First-principles data

Q: What does rev-vdW-DF2 give for SrCaRh3Zn [R3m] (remark: doubtful: it includes the strain energy of another functional's geometry)?
A: The ΔE_mix vs. R-3m Sr2Rh3Zn and R-3m Ca2Rh3Zn is 8.740 meV/atom.